Simulation summary

Calculations on Asᵢ in monoclinic zirconium(IV) oxide (P2₁/c, #14) (with the pure elements as reservoirs) with HSE06 (remark: a lower state may be missing; an unsure finite-size correction; not checked against measurements) yield an energy of formation for net charge +5 with the electron chemical potential at the VBM of -7.28 eV. With r2SCAN with HSE06 band edges + a polaron self-interaction correction, we obtain for B_O in wurtzite beryllium monoxide (in the growth that favours it most, with chemical potentials relative to the elements of -0.16 eV for B and -5.95 eV for O) (remark: not checked against measurements) an energy of formation for net charge -2 with the electron chemical potential at the VBM of 18.66 eV. With r2SCAN with HSE06 band edges, we obtain for N_F in fluorite calcium difluoride (in the growth that favours it most, with chemical potentials relative to the elements of -1.03 eV for N and -5.82 eV for F) (remark: not checked against measurements) an energy of formation for net charge +2 with the electron chemical potential at the VBM of -1.26 eV, an energy of formation for net charge +1 with the electron chemical potential at the VBM of 0.85 eV, an energy of formation for net charge 0 with the electron chemical potential at the VBM of 4.03 eV, an energy of formation for net charge -1 with the electron chemical potential at the VBM of 9.70 eV, an energy of formation for net charge -2 with the electron chemical potential at the VBM of 16.93 eV and a defect formation energy E^f for a mid-gap Fermi level of 4.03 eV. Calculations on Ga_Sb in orthorhombic diantimony triselenide (Pnma, #62) (on the 4c site with 5 Se neighbours at a mean 2.84 Å, in the growth that favours it most, with chemical potentials relative to the elements of -1.02 eV for Ga and 0 eV for Sb) with r2SCAN+rVV10 with HSE06 band edges (remark: a lower state may be missing; not checked against measurements) yield an energy of formation for net charge -1 with the electron chemical potential at the VBM of 2.21 eV and an energy of formation for net charge -2 with the electron chemical potential at the VBM of 3.17 eV. With r2SCAN with HSE06 band edges, we obtain for Na_Mg in rock-salt magnesium monoxide (in the growth that favours it most, with chemical potentials relative to the elements of -1.48 eV for Na and -4.85 eV for Mg) (remark: not checked against measurements) an energy of formation for net charge -1 with the electron chemical potential at the VBM of 2.60 eV and a defect formation energy E^f for a mid-gap Fermi level of -0.67 eV. Calculations on Ge_W in 2H-tungsten(IV) selenide (in the growth that favours it most, with chemical potentials relative to the elements of -0.07 eV for Ge and -1.01 eV for W) with r2SCAN+rVV10 with HSE06 band edges (remark: a lower state may be missing; not checked against measurements) yield an energy of formation for net charge +1 with the electron chemical potential at the VBM of 3.34 eV and an energy of formation for net charge 0 with the electron chemical potential at the VBM of 3.54 eV. With r2SCAN with HSE06 band edges, we obtain for Ru_In in bixbyite diindium trioxide (on the 8a site with 6 O neighbours at a mean 2.18 Å, in the growth that favours it most, with chemical potentials relative to the elements of 0 eV for Ru and -1.94 eV for In) (remark: the defect may not keep this charge in a larger cell; not checked against measurements) an energy of formation for net charge +3 with the electron chemical potential at the VBM of -2.99 eV. With r2SCAN+rVV10 with HSE06 band edges, we obtain for Sb_Se in alpha-diarsenic triselenide (on the 4e site with 2 As neighbours at a mean 2.45 Å, in the growth that favours it most, with chemical potentials relative to the elements of -0.38 eV for Sb and -0.23 eV for Se) (remark: not checked against measurements) an energy of formation for net charge +3 with the electron chemical potential at the VBM of 0.67 eV, an energy of formation for net charge +2 with the electron chemical potential at the VBM of 0.74 eV, an energy of formation for net charge +1 with the electron chemical potential at the VBM of 0.77 eV, an energy of formation for net charge 0 with the electron chemical potential at the VBM of 1.27 eV, an energy of formation for net charge -1 with the electron chemical potential at the VBM of 2.29 eV and a defect formation energy E^f for a mid-gap Fermi level of 1.27 eV. With r2SCAN with HSE06 band edges, we obtain for Clᵢ in B-ditantalum pentoxide (in the growth that favours it most, with chemical potentials relative to the elements of -1.2 eV for Cl) (remark: a lower state may be missing; not checked against measurements) an energy of formation for net charge +1 with the electron chemical potential at the VBM of 2.11 eV, an energy of formation for net charge 0 with the electron chemical potential at the VBM of 5.38 eV, an energy of formation for net charge -1 with the electron chemical potential at the VBM of 7.55 eV and a defect formation energy E^f for a mid-gap Fermi level of 4.48 eV. With r2SCAN with HSE06 band edges, we obtain for F_O in ferroelectric orthorhombic hafnium(IV) oxide (on the 4a site with 3 Hf + 1 O neighbours at a mean 2.21 Å, in the growth that favours it most, with chemical potentials relative to the elements of -5.08 eV for F and -5.64 eV for O) (remark: not checked against measurements) an energy of formation for net charge +1 with the electron chemical potential at the VBM of -4.26 eV, an energy of formation for net charge -1 with the electron chemical potential at the VBM of 6.60 eV and a defect formation energy E^f for a mid-gap Fermi level of -1.22 eV. Calculations on Bi_P in zinc-blende indium monophosphide (F4̄3m, #216) (in the growth that favours it most, with chemical potentials relative to the elements of -0.08 eV for Bi and -0.71 eV for P) with r2SCAN+rVV10 with HSE06 band edges (remark: not checked against measurements) yield an energy of formation for net charge 0 with the electron chemical potential at the VBM of 0.62 eV, an energy of formation for net charge -1 with the electron chemical potential at the VBM of 3.03 eV and a defect formation energy E^f for a mid-gap Fermi level of 0.62 eV. Calculations on C on Pb's site in Pb2ZrTiO6 (R3m) (on the 3a site with 9 O neighbours at a mean 2.77 Å, in the growth that favours it most, with chemical potentials relative to the elements of -0.09 eV for C and 0 eV for Pb) with r2SCAN with HSE06 band edges (remark: an unsure finite-size correction; not checked against measurements) yield an energy of formation for net charge -4 with the electron chemical potential at the VBM of 15.53 eV.